Calculated properties

Q: What does HSE06 on r2SCAN geometries give for the intrinsic I1 fault on the (0001) plane in hexagonal indium mononitride [P6_3mc] (2% in-plane biaxial compression) (remark: not checked against measurements)?
A: The fault energy is 38.9 mJ/m².

Q: What does RPBE on r2SCAN geometries give for the (111) superlattice intrinsic stacking fault in cubic scandium trialuminide [Pm-3m] (rigid-body shift (1/3)[-1-12]) (remark: the same calculation in r2SCAN missed its lab check)?
A: The fault energy is 197 mJ/m².

Task: estimate the DFT (r2SCAN) result for the inversion boundary (IDB* model) with (10-10) boundary plane in hexagonal beryllium monoxide [P6_3mc] (compressed by 3% perpendicular to the plane, with the work term for that constant stress included) (remark: not checked against measurements).
Answer: fault energy 242 mJ/m²

Q: What does HSE06 on r2SCAN geometries give for the (111) coherent twin boundary in cubic zinc monoselenide [F-43m] (rotational twin, free-hole concentration 2×10²⁰ cm⁻³) (remark: not checked against measurements; the cell has little or no gap)?
A: The fault energy is 6.1 mJ/m².

Task: estimate the DFT (r2SCAN) result for the antiphase boundary on (110) in BP [F-43m] (remark: not checked against measurements).
Answer: fault energy 567 mJ/m²

Task: estimate the PBEsol on r2SCAN geometries result for the shifted antiphase boundary on (110) in ZnTe [F-43m] (after sliding sideways from the ideal structure) (remark: not checked against measurements).
Answer: fault energy 372 mJ/m²

Task: estimate the LDA on r2SCAN geometries result for the (111) superlattice intrinsic stacking fault in cubic Ir3Ta [Pm-3m] (rigid-body shift (1/3)[-1-12]) (remark: the same calculation in r2SCAN missed its lab check).
Answer: fault energy -4.9 mJ/m²

Task: estimate the LDA on r2SCAN geometries result for the intrinsic I2 fault on the (0001) plane in hexagonal osmium [P6_3/mmc] (compressed by 3% perpendicular to the plane, with the work term for that constant stress included) (remark: not checked against measurements).
Answer: fault energy 1013 mJ/m²

Task: estimate the PBEsol on r2SCAN geometries result for the intrinsic SF on (111) in a disordered face-centred cubic Cu0.917Ge0.083 alloy (segregation not included) (remark: the same calculation in r2SCAN missed its lab check).
Answer: fault energy -11.5 mJ/m²

Q: What does LDA on r2SCAN geometries give for the (112) coherent twin boundary in cubic elemental tantalum [Im-3m] (after in-plane rigid-body translation from the ideal structure, 3% compressive strain normal to the plane, including work against the constant stress) (remark: not checked against measurements)?
A: The fault energy is 308 mJ/m².

Task: estimate the HSE06 on r2SCAN geometries result for the (110) APB with an in-plane rigid-body translation in cubic gallium mononitride [F-43m] (remark: not checked against measurements).
Answer: fault energy 1263 mJ/m²

Q: What does PBEsol on r2SCAN geometries give for the (110) APB in cubic indium monoarsenide [F-43m] (translated parallel to the fault from the ideal position, stretched 3% perpendicular to it at constant stress, mechanical work included) (remark: not checked against measurements)?
A: The fault energy is 351 mJ/m².

Q: What does LDA on r2SCAN geometries give for the (0001) ESF in hexagonal elemental silicon [P6_3/mmc] (remark: not checked against measurements)?
A: The fault energy is -88.1 mJ/m².

Task: estimate the PBEsol on r2SCAN geometries result for the (111) coherent twin boundary in cubic indium monophosphide [F-43m] (rotation twin, n = 2×10²⁰ cm⁻³) (remark: not checked against measurements).
Answer: fault energy 10.0 mJ/m²

Q: What does DFT (r2SCAN) give for the intrinsic stacking fault on (111) in AlAs [F-43m] (with 2×10²⁰ free electrons per cm³) (remark: not checked against measurements)?
A: The fault energy is 32.5 mJ/m².

Q: What does PBEsol on r2SCAN geometries give for the single Shockley stacking fault (4,2) on (0001) in SiC [P63mc] (6H polytype, Zhdanov numbers counted towards the Si face, with 2×10²⁰ free electrons per cm³) (remark: not checked against measurements)?
A: The fault energy is -8.9 mJ/m².

Task: estimate the DFT (r2SCAN) result for the twin-like I3 (T2) stacking fault on (0001) planes in hexagonal boron nitride [P6_3mc] (remark: not checked against measurements).
Answer: fault energy -253 mJ/m² and fault energy before relaxation -238 mJ/m²

Q: What does PBEsol on r2SCAN geometries give for the (111) intrinsic stacking fault in a zinc-blende Ga0.5Al0.5P random alloy (segregation not included) (remark: the same calculation in r2SCAN missed its lab check)?
A: The fault energy is 23.8 mJ/m².

Q: What does LDA on r2SCAN geometries give for the (111) coherent twin boundary in cubic cadmium(II) telluride [F-43m] (ortho-twin, ε⊥ = −3%, work term at constant σ⊥ included) (remark: not checked against measurements)?
A: The fault energy is 9.3 mJ/m².

Q: What does PBEsol on r2SCAN geometries give for the twin-like I3 (T2) stacking fault on (0001) planes in hexagonal zirconium [P6_3/mmc] (remark: not checked against measurements)?
A: The fault energy is 334 mJ/m².

Task: estimate the DFT (r2SCAN) result for the (111) intrinsic stacking fault in cubic aluminium antimonide [F-43m] (p = 2×10²⁰ cm⁻³) (remark: not checked against measurements).
Answer: fault energy 28.1 mJ/m²

Q: What does DFT (r2SCAN) give for the intrinsic stacking fault on (111) in GaSb [F-43m] (with 2×10²⁰ free electrons per cm³) (remark: not checked against measurements)?
A: The fault energy is 49.4 mJ/m².

Task: estimate the LDA on r2SCAN geometries result for the intrinsic I2 fault on the (0001) plane in hexagonal elemental ruthenium [P6_3/mmc] (compressed by 3% perpendicular to the plane, with the work term for that constant stress included) (remark: not checked against measurements).
Answer: fault energy 837 mJ/m²

Task: estimate the DFT (r2SCAN) result for the coherent twin boundary on (111) in Ge [Fd-3m] (with 2×10²⁰ free electrons per cm³) (remark: not checked against measurements).
Answer: fault energy 35.9 mJ/m²

Task: estimate the LDA on r2SCAN geometries result for the intrinsic I1 fault on the (0001) plane in hexagonal hafnium metal [P6_3/mmc] (2% in-plane biaxial compression) (remark: not checked against measurements).
Answer: fault energy 198 mJ/m²

Q: What does RPBE on r2SCAN geometries give for the antiphase boundary on (001) in Ni3Ga [Pm-3m] (with a shift of 1/2[110]) (remark: the same calculation in r2SCAN missed its lab check)?
A: The fault energy is -26.1 mJ/m².

Q: What does DFT (r2SCAN) give for the (111) intrinsic stacking fault in cubic palladium [Fm-3m]?
A: The fault energy is 161 mJ/m² and the fault energy before relaxation is 167 mJ/m².

Task: estimate the PBEsol on r2SCAN geometries result for the intrinsic I1 fault on the (0001) plane in hexagonal aluminium nitride [P6_3mc] (remark: not checked against measurements).
Answer: fault energy 97.0 mJ/m²

Q: What does PBEsol on r2SCAN geometries give for the (111) ESF in cubic elemental lead [Fm-3m] (remark: not checked against measurements)?
A: The fault energy is 54.4 mJ/m².

Q: What does DFT (r2SCAN) give for the (111) superlattice intrinsic stacking fault in cubic Cu3Au [Pm-3m] (displacement vector 1/3[-1-12], under 2% biaxial tension in the fault plane) (remark: this method missed its lab check)?
A: The fault energy is 70.0 mJ/m².

Task: estimate the LDA on r2SCAN geometries result for the coherent twin boundary on (111) in Rh [Fm-3m] (remark: not checked against measurements).
Answer: fault energy 112 mJ/m²

Task: estimate the PBEsol on r2SCAN geometries result for the (111) coherent twin boundary in cubic zinc monosulfide [F-43m] (rotation twin) (remark: not checked against measurements).
Answer: fault energy 6.0 mJ/m²